| formula | space group | case | theory | remark | result |
|---|---|---|---|---|---|
| hydroxylated monoclinic HfO2(-111) with terminal and bridging OH densities of 2.3 and 2.3 nm⁻² respectively | - | ordered monolayer of the silanetriol C10H7F17O3Si (O-H* + R-Si(OH)3 → O-Si(OH)2R* + H2O, R = 1H,1H,2H,2H-perfluorodecyl), 2.29 molecules per nm², 1 per cell | r²SCAN+rVV10 on rev-vdW-DF2 geometries | this kind of calculation missed its lab check; such changes were mostly too negative; the silanes aren't cross-linked; protons moved, so the layer isn't quite the equation's product; includes a rearrangement of the surface | coating-induced work function change Δφ from the vacuum level shift under flat-band conditions -0.26 eV |
| SiH4* + F* → SiH3* + HF* on Si-terminated tetragonal WSi2(112) at a precoverage of 16.9 F/nm² | - | 1.24 nm² cell | RPBE//rev-vdW-DF2 | the surface itself rearranges; the layer rearranges into a higher form than its reference, and a lower one may exist; the layer has a lower arrangement that the search missed; may include a further rebuilding of the surface | reverse barrier referenced to the products adsorbed separately 2.03 eV |
| unterminated amorphous Al2O3 | - | recoil ejection of O from the surface, kick along the outward normal to the O atom, which has 3 O-Al bonds to the surface and lies 0.71 Å below the highest atom, 1.11 nm² cell at 0 K | r²SCAN molecular dynamics | not checked against measurements; a learned potential made the glass | minimum recoil kinetic energy needed to escape the surface 11.9 eV; threshold recoil energy as a multiple of the removal energy without relaxation 1.29 |
| reaction Sc(Me-amd)Cp2* → Sc(CH3NC(CH3)NCH2)Cp2* + H* on Al/Sc-terminated Al3Sc(111) precovered with 6.9 H per nm² | - | 2.03 nm² cell, Me-amd: N,N'-dimethylacetamidinate | optB88-vdW//rev-vdW-DF2 | the same calculation in rev-vdW-DF2 missed its lab check on clean surfaces' barriers; the search may have missed a lower arrangement of the layer | transition-state energy relative to the adsorbed reactant 1.36 eV; apparent activation energy relative to the gas-phase reactant 0.27 eV; transition-state energy relative to that on the clean surface, both referenced to the gas phase 0.37 eV |
| amorphous gallium zinc oxide with an atomic Ga:Zn ratio of 1:1 | - | Zn atom (neighbours O at 1.88, 1.89 and 1.90 Å; nearest metal Zn at 2.80 Å; 2.51 Å from the defect) at an O vacancy (charge +2; the missing O was bonded to 2 Ga and 1 Zn; nearest metals Zn at 2.5 Å, Ga at 2.9 Å, Ga at 2.9 Å, Zn at 2.9 Å and Ga at 3.1 Å) | LAK ΔSCF on r²SCAN geometries | not checked against measurements; a learned potential made the glass; includes a lasting rearrangement of the glass; without the cell's charged background, about 0.2 eV higher per unit of positive charge | ΔBE(Zn 2p) relative to the Zn mean in the defect-free film 0.90 eV |
| MoC | P-6m2 | Hf migration by the vacancy mechanism, on Mo's site, paired with a vacancy of Mo, rich limits set by the pure elements or spontaneous vacancies, ignoring other compounds | PBEsol on r²SCAN geometries | the same calculation in r2SCAN missed its lab check; diffusion in real samples may be far faster | diffusion activation energy at the equilibrium vacancy concentration under Mo-rich conditions 9.02 eV; diffusion activation energy at the equilibrium vacancy concentration under C-rich conditions 8.57 eV |
| near-interface B_Si in the HfO2/Si(001) system | - | 3.1 Å into the Si from interface 1, the upper (001) face of Si against HfO2 | TASK | one site in one model; shallow levels aren't counted | stable charge q for EV ≤ EF ≤ EC of Si -1 e |
| zinc-blende InP | #216 | Be-P pair (Be_In–P_In), charge +1, Cs symmetry, local vibrational mode: the 4th highest of 14 found about its light atoms | r²SCAN | further local modes may be missing; the cell may be too small | harmonic vibrational wavenumber 380 cm^-1 |
| In-Ga-Zn oxide (amorphous, 1:4:1 metal atomic ratio) | - | Ga atom (bonded to 4 O; to 5 O without the defect; 2.37 Å from the defect) at an O vacancy holding one H (charge -1; as H on metal; the missing O was bonded to 3 Ga and 1 Zn; nearest metals Ga at 1.5 Å, Ga at 1.8 Å, Zn at 2.2 Å, Ga at 2.4 Å and Zn at 3.4 Å) | r²SCAN | not checked against measurements; a learned potential made the glass; it may ionize in a larger cell; metals trap two of the electrons, and in HSE06 such forms are almost never as stable as charge +1; without the cell's charged background, about 0.2 eV higher per unit of positive charge; with the core hole its sign may differ | initial-state Ga 1s core-level binding energy shift relative to the Ga average in the defect-free film -0.02 eV; initial-state Ga 1s core-level shift (CLS) from the same atom's binding energy in the pristine structure 0.01 eV |
| amorphous gallium zinc oxide with an atomic Ga:Zn ratio of 5:1 | - | O atom (bonded to 4 Ga at 1.96 to 2.15 Å), defect-free, quenched sample 3 | r²SCAN | such values missed their lab check; a learned potential made the glass | oxygen-17 quadrupolar coupling C_Q 1.86 MHz; asymmetry ηQ of the quadrupole coupling tensor 0.65 |
| aqueous HO2⁻ oxidation of Si-C in Si(OSiH3)(OH)2-CH3, a cluster model for low-k organosilicate glass | - | 3 further explicit waters, etchant at 1 mol/L, multistep oxidation | LC-ωPBE-D3(BJ)/SMD//B3LYP-D4 | this method missed its lab check | Gibbs free energy of the reactant complex relative to the separated reactants at 25 °C -10.4 kJ mol⁻¹; free energy of the Si–O bond-forming transition state TS1 relative to the isolated reactants at 25 °C 42.2 kJ mol⁻¹; ΔG(separated reactants → intermediate adduct) at 25 °C 16.1 kJ mol⁻¹; relative Gibbs free energy of transition state 2 vs. separated reactants, C–O bond forming, Si–C and O–O bonds breaking and H transfer, at 25 °C 148.5 kJ mol⁻¹; G(product complex) − G(separated reactants) at 25 °C -330.1 kJ mol⁻¹ |
| complex of one oxygen vacancy and 2 hydrogen atoms near the a-HfO2/a-SiO2 interface | - | 2.7 Å into the amorphous HfO2 from interface 1 | r²SCAN | one site in one model; the glass itself may hold the carrier; the same calculation in HSE06 missed its lab check | defect level (0/-2) above EV of a-HfO2 4.07 eV |
| MgZn7Se8 | #216 | Ag dopant on a Zn site, an ordered alloy, on the 4b site with 4 Se neighbours at a mean 2.47 Å | DD-RSH-CAM | less sure for a partly filled d or f shell; this method missed its lab check | transition level ε(0/-1) measured from the VBM 0.79 eV; transition level ε(0/-1) measured down from the CBM 2.41 eV |
| In-Ga-Zn oxide (amorphous, 1:3:2 metal atomic ratio) | - | O atom (bonded to 2 Ga and 1 Zn; 3.27 Å from the defect) at an O vacancy holding one H (charge +1; as H on metal; the missing O was bonded to 2 Ga and 1 Zn; nearest metals Ga at 1.8 Å, Zn at 2.0 Å, Ga at 2.8 Å, Zn at 3.3 Å and Ga at 3.5 Å) | HSE06 on r²SCAN geometries | such values missed their lab check; a learned potential made the glass; includes a lasting rearrangement of the glass | oxygen-17 quadrupolar coupling C_Q 6.03 MHz |
| the reaction CHCCCHCHO* → CHCCCHCO* + H* on Ir(100) | - | - | RPBE//rev-vdW-DF2 | - | transition-state energy relative to the adsorbed reactant 0.48 eV |
| MoI3 adsorbed on silicon-terminated Mo3Si(110) after deposition of 17.7 at./nm² of silicon | - | 1.35 nm² cell | rev-vdW-DF2 | the surface itself rearranges; the search may have missed a lower arrangement of the layer | shortest Mo–Si bond length between adsorbate and surface 2.44 Å; shortest I–Si bond length between adsorbate and surface 2.69 Å; longest Mo-I bond length in the adsorbate 2.98 Å |
| a single Al adatom at a B step (with a triangular microfacet) of Au(111) | - | - | RPBE | the same calculation in r2SCAN+rVV10 missed its lab check on metal adatoms; the adatom is metastable, as it's lower once it enters or rearranges the surface | adsorption energy at the base of the step, with respect to an isolated atom (negative means binding) -3.641 eV |
| slab model of the monoclinic Hf0.5Zr0.5O2 (011) surface (P21/c, free-standing, 8 cation layers) | - | Hf and Zr in alternate planes, with 1 × (O added as a peroxide) on each face per 38 Å² cell | r²SCAN+rVV10 | not checked against measurements | mean d(M–O_2c) on the higher-E_vac face 1.96 Å; average Bader charge of O bonded to 2 cations at the surface with the higher vacuum level -1.20 e; mean d(M–O_3c) on the higher-E_vac face 2.10 Å; average Bader charge of O bonded to 3 cations at the surface with the higher vacuum level -1.32 e; mean bond length of peroxide O bound to 1 cation (at the face with the higher vacuum level) 2.04 Å; mean Bader charge of peroxide O bound to 1 cation (at the face with the higher vacuum level) -0.60 e |
| bare Cu(110) | - | ordered monolayer of the phosphonic acid C12H27O3P (R-PO(OH)2 → RPO3H* + ½ H2, R = dodecyl), 3.19 molecules per nm², 2 per cell | rev-vdW-DF2 | - | tail gauche bond count 0 per cell; avg. no. of bonds to substrate 3.5 per molecule; mean d(O_mol–Cu_surf) 2.13 Å |
| CeO2 | #225 | decohesion between adjacent (311) planes, fluorite-type structure, cut between atomic planes 0.82 Å apart, with O outermost on both sides | r²SCAN | on a k-mesh that may miss the band edges | calculated band-gap energy at an unrelaxed cleavage opening of 0.15 Å 2.10 eV; calculated band-gap energy at an unrelaxed cleavage opening of 0.3 Å 1.90 eV; calculated band-gap energy at an unrelaxed cleavage opening of 0.45 Å 1.69 eV; calculated band-gap energy at an unrelaxed cleavage opening of 0.6 Å 1.52 eV; calculated band-gap energy at an unrelaxed cleavage opening of 0.64 Å 1.48 eV; calculated band-gap energy at an unrelaxed cleavage opening of 0.8 Å 1.34 eV |
| gas-phase TS for protolytic formation of Sn(CH3)3I from Sn(CH3)4 and HI with release of CH4 | - | singlet path | ωB97X-D3(BJ) | - | r(H–C) for the bond being formed 1.43 Å; Mayer bond order of the developing hydrogen–carbon bond 0.34 |
| diamond cubic Si | - | Au-Sn pair (Au_Si–Sn_Si), net spin 2 μB at charge +1 and 1 μB at charge 0 | r²SCAN | the spin is unsure; this method missed its lab check | transition level ε(+1/0) measured from the VBM 0.17 eV; transition level ε(+1/0) measured down from the CBM 0.60 eV |
| ZrO2 in the polar orthorhombic Pca2_1 structure with Sc replacing 6.25% of the cations and O vacancies on 1.56% (compensating) and 3.12% (uncompensated) of the O sites | - | stress-free, one quasi-random Zr30Sc2O61 cell, uniform polarization reversal through the tetragonal structure | DFT-LDA | not checked against measurements | energy of the polarization-reversed state with respect to the starting state, for a fixed dopant arrangement 9.5 meV per formula unit; ½ΔP on switching, c-axis component 52.0 μC/cm² |
| aqueous cleavage of the Si-Si bond of SiH(OSiH3)2-SiH3 (a cluster model of silicon's native oxide) by HF2⁻ with NH4⁺ | - | 3 further explicit waters, etchant at 1 mol/L, its parts already together, associative path | LC-ωPBE-D3(BJ)/SMD//B3LYP-D4 | this method missed its lab check | Gibbs free energy of the reactant complex relative to the separated reactants at 25 °C 34.7 kJ mol⁻¹; Gibbs free energy of the first transition state (Si-F bond formation and 2 H transfers) relative to the separated reactants at 25 °C 54.7 kJ mol⁻¹; ΔG(separated reactants → intermediate adduct) at 25 °C 36.0 kJ mol⁻¹; Gibbs free energy of TS2 (Si–Si cleavage with 2 H transfers) relative to the separated reactants at 25 °C 87.8 kJ mol⁻¹; G(product complex) − G(separated reactants) at 25 °C -100.4 kJ mol⁻¹ |